Simulation summary

We ran DFT (PBE) on KLaSn2O6 (space group P4/mmm, tetragonal) (+1% isotropic strain within the (110) plane) (remark: doubtful) and found that its hole mass (harmonic mean over directions) is 2.047 m_e.